compound & space group & system & method & remark & result \\
\hline
ordered Ta$_{0.75}$Nb$_{0.25}$S$_2$ & - & chlorine substitutional on sulfur (next to 1 Nb and 2 Ta) in a sheet, 1 out of 24 & DFT (PBEsol) & doubtful & near-Fermi-level density of states (DOS, window half-width ≈ 0.4 eV) 0.553 states/eV per atom \\
hexagonal Ag$_3$Zn & P6$_3$/mmc, no. 194 & neutral carbon at an interstitial site, simulation box of 24 atoms & DFT (PBEsol) & doubtful & near-Fermi-level density of states (DOS, window half-width ≈ 0.4 eV) 0.273 states/eV per atom \\
vanadium(IV) selenide & - & arsenic substitutional on selenium in a sheet, x_As = 12.5% & rSCAN & - & near-Fermi-level density of states (DOS, window half-width ≈ 0.4 eV) 0.439 states/eV per atom; spin polarisation near the Fermi level 45.81 %; M$_{tot}$ per cell 3.923 μ_B; maximum local spin moment 1.271 μ_B \\
monoclinic PdS$_4$Ta$_2$Te$_2$ & Cm, no. 8 & - & LAK & - & near-Fermi-level density of states (DOS, window half-width ≈ 0.4 eV) 0.220 states/eV per atom \\
SeSnTe & - & iodine substitutional on selenium in a sheet, x_I = 14.3% & DFT (PBEsol) & - & near-Fermi-level density of states (DOS, window half-width ≈ 0.4 eV) 0.317 states/eV per atom \\
lautite (AsCuS) & - & - & rVV10 & - & near-Fermi-level density of states (DOS, window half-width ≈ 0.4 eV) 0.095 states/eV per atom \\
monoclinic Se$_4$TaZr & C2/c, no. 15 & - & optB88-vdW & - & near-Fermi-level density of states (DOS, window half-width ≈ 0.4 eV) 0.410 states/eV per atom \\
platinum & - & - & TPSS & doubtful & near-Fermi-level density of states (DOS, window half-width ≈ 0.4 eV) 1.463 states/eV per atom \\